HSE06 gives SrBe2As2 (Pnma) a theoretical bandgap energy of 0.94 eV.
r2SCAN+rVV10 predicts that AlSi12C12NH (P-3m1) has an area-normalized exfoliation energy of 20.4 meV/Å².
the study of adsorption in HSE06+D4 (starting from r2SCAN's structures) predicts that the (10-10) surface plane of gallium(III) selenide (Ga2Se3) (P61) (slab: large) has a HSE06-D4 adsorption energy of CO of -0.51 eV.
r²SCAN predicts that Yb6Ni16Si7 (Fm-3m) has a volume of 13.5 A^3/atom.